Q: What does PBEsol+DMFT give for NiAu2 (Cmmm) (Cmmm order)?
A: The largest screened d-shell local moment in the paramagnetic phase is 0.472 μB, the largest equal-time local magnetic moment of any d shell is 1.010 μB and the QP mass enhancement is 2.722.